Computed values

TlLaHgBr6 (P312), at 1 GPa / SevenNet-0 (machine-learned potential) / lowest zone-center optical phonon frequency (negative if imaginary) 11.38 1/cm
WV2C2 (R-3m) / RPA@r2SCAN / formation energy per atom -0.27 eV atom⁻¹
WF3 (tungsten trifluoride) (C2/m) / rVV10 / mean atomic volume 12.2 A^3/atom
SrMgAu2 (P4/mmm) / AM05 / formation energy per atom -0.61 eV atom⁻¹